Simulation summary

## adsorbate-free Pt(111), one impact of a neutral 4 eV Xe atom, impact at 45° to the surface normal on a slab at 0 K, incoming line at perpendicular distances of 1.40 and 1.12 Å from two uppermost Pt atoms, depth positive below the highest host atom and negative above
r2SCAN molecular dynamics results
remark: one trajectory, not a mean
slab KE at t = 160.8 fs: 0.39 eV
slab KE at t = 172.8 fs: 0.56 eV
slab KE at t = 244.8 fs: 0.46 eV
slab KE at t = 316.8 fs: 0.50 eV
slab KE at t = 352.8 fs: 0.75 eV
slab KE at t = 424.8 fs: 0.80 eV

## adsorbate-free W(100), one impact of a neutral 15 eV He atom, projectile launched perpendicular to the surface, aimed to miss top-layer tungsten by 1.27 Å and tungsten 1.5 Å deep by 1.01 Å, 0 K substrate, depths taken from the highest host atom, negative above it
r2SCAN molecular dynamics results
remark: one trajectory, not a mean
slab KE at t = 17.3 fs: 0.37 eV
slab KE at t = 23.8 fs: 1.10 eV
slab KE at t = 29.1 fs: 1.05 eV
slab KE at t = 31.6 fs: 0.99 eV
slab KE at t = 36.7 fs: 0.84 eV
slab KE at t = 81.7 fs: 0.35 eV

## F-passivated 2×1 Si(100) surface with each dimer atom capped by a single F, one impact of a neutral 35 eV Ar atom, incident along the normal, aimed at a point 0.1 Å from the highest Si atom, on a line that passes 0.59 Å from F 1.5 Å above the top and 0.10 Å from Si at the top, slab at 0 K, depths below the host's highest atom, negative above it
r2SCAN molecular dynamics results
remark: one trajectory, not a mean
slab KE at t = 1 fs: 0.00 eV
slab KE at t = 6 fs: 0.00 eV
slab KE at t = 11 fs: 0.05 eV
slab KE at t = 16.4 fs: 2.48 eV
slab KE at t = 19 fs: 7.24 eV
slab KE at t = 23.9 fs: 19.08 eV